First-principles data

- Sr<sub>3</sub>InO (Pm-3m, #221), -1% biaxial strain in the (001) plane: r2SCAN phonon-limited resistivity at 300 K 65.8 μΩ cm